Calculations on Nb3Ca13Si8O36 (P1) with HSE06 yield a calculated Eg of 2.05 eV.
Calculations on Cr2ThGe2 (I4/mmm) with r2SCAN yield a volume-normalised absorption cross-section of a small spherical particle in water over 400–700 nm of 10 μm²/μm³ and a volume-normalised absorption cross-section of a small spherical particle in water over 700–1350 nm of 3.5 μm²/μm³.